Calculated properties

Ba3Sr3Ca (P63/m), (0001) surface, 3.4 Å film by vdW-DF-cx -> D(E) averaged from about 0.2 eV below to about 0.2 eV above E_F 0.807 states/eV per atom
Au4InSnSb2 (gold indium tin antimonide) (I4/mmm), (1 0 0) face, 5.6 Å film by r²SCAN (remark: doubtful) -> D(E) averaged from about 0.2 eV below to about 0.2 eV above E_F 0.522 states/eV per atom
MgScRhZn (F-43m), (110) surface, 6.8 Å film by r²SCAN -> D(E) averaged from about 0.2 eV below to about 0.2 eV above E_F 0.705 states/eV per atom
Ta4IrCo intermetallic (P4/mcc), (1 0 1) face, 9.8 Å film by HSE -> D(E) averaged from about 0.2 eV below to about 0.2 eV above E_F 0.713 states/eV per atom
(11-20)-oriented HfZr3Sb2P2 surface (P3m1), 7.6 Å film by GGA-PBEsol -> D(E) averaged from about 0.2 eV below to about 0.2 eV above E_F 0.571 states/eV per atom
CoPdNi intermetallic (C2/m) by GGA-PBEsol -> D(E) averaged from about 0.2 eV below to about 0.2 eV above E_F 0.938 states/eV per atom, near-E_F spin polarization -69.61 %, G_Hill 94.40 GPa, Hill Young's modulus E_H 247.3 GPa, largest on-site spin moment 1.887 μ_B, Poisson's ratio (Hill) 0.310
TiV5W6 (Immm), (001) surface, 19.5 Å film by optB88-vdW -> D(E) averaged from about 0.2 eV below to about 0.2 eV above E_F 0.972 states/eV per atom
PdPt2Sb2 (R-3m), (10-11) surface, 10.3 Å film by HSEsol (remark: doubtful) -> D(E) averaged from about 0.2 eV below to about 0.2 eV above E_F 0.303 states/eV per atom